{"formula": "KMnI3", "sg": "Pnma", "xc": "DFT (PBE)", "enthalpy of formation [eV/atom]": -0.84}
{"formula": "NbReO4Cl4", "sg": "#38", "xc": "r²SCAN+rVV10", "enthalpy of formation [eV/atom]": -1.73}
{"formula": "Na2HfO3", "sg": "#71", "xc": "HSE06 hybrid DFT", "enthalpy of formation [eV/atom]": -2.61}
{"formula": "Al2O2ClF", "sg": "#11", "xc": "r2SCAN meta-GGA", "enthalpy of formation [eV/atom]": -3.08}